Computed values

m-ZrO2, La(Zr)-N(O), charge +3, spin 1/2, on the O site with 3 Zr at a mean 2.09 Å, about C1 symmetry, nucleus: Zr with 7 O at 2.02 to 2.30 Å and 1 N at 2.58 Å, 2.58 Å from the atom with the most spin; r²SCAN on HSE06 geometries (remark: the isotropic part is numerically unsure by about 3 MHz; the isotropic part lacks core polarization; in a test radical the isotropic part was over 25% off the all-electron value); a_iso(⁹¹Zr): -10.8 MHz